Computed values

Calculations on cubic CaLaCuIn in F$\bar{4}$3m with r2SCAN yield a formation energy of -0.3 eV per atom.